Simulation summary

RbCaCO3F (P-6m2), (11-20) surface, 10.2 Å film / GAM / ionisation energy 5.34 eV
(001)-oriented VSnS4 surface (P2_1/c), 6.2 Å thick film / HSE06 hybrid DFT / ionisation energy 6.08 eV
SiBiTe3, neutral Si-on-Bi antisite in a sheet, 30-atom simulation cell / HSE06 hybrid DFT / ionisation energy 5.11 eV
(110)-oriented cubic NaO3Cl surface, 9.3 Å thick film / HISS / ionisation energy 8.20 eV
(110)-oriented TiGeO4 surface (C2/m), 10.5 Å thick film / r2SCAN meta-GGA / ionisation energy 7.82 eV
AsO2 (arsenic dioxide), O-site Br (site 1 of 3) in a sheet, sublattice concentration 1/16 / r2SCAN meta-GGA (remark: doubtful) / ionisation energy 6.79 eV
Mn2NiO8 (P-3), sheet, 3-layer-thick film / HSE06 hybrid DFT / ionisation energy 8.88 eV
Ca2HgBr6 (C2/m), sheet, 3-layer-thick film / r2SCAN+D3(BJ) / ionisation energy 7.45 eV
In4P2AsSb (P3m1), (11-20) surface, 4.3 Å film / GGA-PBEsol / ionisation energy 5.34 eV
VSCl (C2/m), sheet, 1L nanosheet / r2SCAN meta-GGA / ionisation energy 5.91 eV
CsHgFCl2 (P21/m), (010) surface, 11.2 Å film / MS-B86bl / ionisation energy 6.11 eV
(010)-oriented cotunnite hafnium dioxide surface (Pnma), 6.6 Å thick film / HSE06 hybrid DFT / ionisation energy 8.97 eV
HfSHBr (R3m), sheet, 1L nanosheet / r2SCAN+D3(BJ) (remark: doubtful) / ionisation energy 6.93 eV
(11-20)-oriented Cd2HgZn2Se5 surface (R3m), 6.3 Å thick film / HSE06 hybrid DFT / ionisation energy 6.13 eV
(11-20)-oriented SrZn2F6 surface (P-31m), 8.0 Å thick film / HISS / ionisation energy 10.13 eV
(100)-oriented In2AlPSb2 surface (I-4m2), 6.6 Å thick film / r2SCAN+D4 / ionisation energy 4.88 eV
(010)-oriented BaCuSbSe3 surface (P2_1/m), 4.1 Å thick film / HISS / ionisation energy 5.06 eV
Cu2O (dicopper oxide) (P4_32_12), (101) face, 7.0 Å thick film / vdW-DF2 (remark: doubtful: the cells may differ in a second way, such as a distortion that only some of them made, so their differences needn't come from the stated change) / ionisation energy 5.43 eV [experimental value: Cu2O (Pn-3m): ionisation energy 5.15 eV (photoemission threshold)]
HgSe (mercury(II) selenide) (Pmmn), (001) face, 6.4 Å thick film / HSE06 hybrid DFT / ionisation energy 5.37 eV [experimental value: HgSe (F-43m): ionisation energy 5.8 eV (photoelectric threshold)]
K2MnCl4Br2 (I4/mmm), (101) surface, 22.6 Å film / GGA-PBEsol / ionisation energy 6.28 eV
Sn3S5Se, sheet / HISS (remark: doubtful) / ionisation energy 7.52 eV
Ga3Al2NP4, (010) film, thickness ≈ 8 Å, indices referred to the ordered cell / r2SCAN meta-GGA / ionisation energy 5.81 eV
(010)-oriented SrCuInSe3 surface (P2_1/m), 4.0 Å thick film / HISS+SOC / ionisation energy 6.09 eV
GaAlS3 (Pnma), (010) surface, 7.1 Å film / HSE06 hybrid DFT / ionisation energy 7.40 eV